| crystal | theory | remark | bond dissociation energy at 0 K [eV] |
|---|---|---|---|
| the gas-phase dissociation VOCl → VO + Cl | PBE0-D3(BJ)//ωB97X-D3(BJ) | not checked against measurements | 4.29 |